First-principles data

La₁₂MgNi₆ (#204); r2SCAN+rVV10; shear modulus: 15 GPa; modulus of elasticity: 39 GPa
Pb6GeO8 (P63mc); r²SCAN; total magnetic moment per atom: 0.00 Bohr magnetons per atom
La₆As₅Te (#12); GGA-PBEsol; density: 6.34 g/cm^3; E_hull (compound itself excluded from the hull): -1 meV per atom; density of states at the Fermi level: 0.22 per eV per atom
HfNi₂Rh (#123), neutral nickel monovacancy (V_{Ni}); r²SCAN; change in net magnetic moment per vacancy: -0.60 Bohr magnetons
wurtzstannite Cu₂CdGeS₄(010) surface; HSE06, as a correction to r2SCAN+rVV10; HSE06 ionisation potential (IP): 5.80 eV; HSE06 electron affinity of the most stable surface: 4.08 eV
TiV₈ (#139); r²SCAN; formation enthalpy: 0.10 eV per atom
MoAs2O6 (Aea2); HSE; calculated band-gap energy: 2.51 eV
RuTaO4 (C2/m); r²SCAN; density: 8.53 g/cm^3; E_hull (compound itself excluded from the hull): 107 meV per atom; cohesive energy: 6.41 eV per atom; density of states at the Fermi level: 0.14 per eV per atom
Zr₂TcRu(110) surface (#225); BEEF-vdW, on RPBE's structures; E_ads(H) from BEEF-vdW: -0.94 eV
HfWRe(103) surface (#74); r²SCAN; electron work function: 4.26 eV
Cr₂P₅O₁₆ (#13); r²SCAN; shear modulus: 44 GPa; modulus of elasticity: 101 GPa
Ti₃MoRe₂(150) surface (#65); r²SCAN; electron work function: 3.83 eV